When the (110) surface of C15 NbCr2 (Fd-3m) (ending in half a plane of Cr over NbCr) is calculated with r²SCAN, the outward displacement of the outermost Cr atoms relative to the slab centre is -0.27 Å.
We ran r²SCAN+rVV10 with HSE06 band edges on Ba replacing Cs in tetragonal CsNaTe (P4/nmm) and found that its charge-state transition level (+1/0) referenced to the VBM is 2.84 eV and its charge-state transition level (+1/0) under the CBM is 0.06 eV.